Computed values

Au$_{i}$ in 4H-CSi (P6$_3$mc) (4H polytype, charge +2, spin 1/2, about Cs symmetry, nucleus: C with 3 Si at 1.82 to 1.83 Å and 1 Au at 2.04 Å, 3.63 Å from the atom with the most spin) was studied in HSE06, where its isotropic ¹³C hyperfine coupling constant equals 3.70 MHz, its dipolar ¹³C hyperfine coupling constant T (A∥ = a$_{iso}$ + 2T) equals 9.13 MHz, its N↑ − N↓ in the atom's Voronoi cell equals 0.090 electrons, its PAW-sphere s spin population of the atom equals 0.002 electrons and its N$_p$↑ − N$_p$↓ in the atom's PAW sphere equals 0.048 electrons.